DFT results

Crystal & Functional & ΔE vs. initial structure [eV] \\
\hline
Si: the Si(001) surface with 1 B, 2 P and 1 H added, structure 42a4d7 & PBEsol & -1.53 \\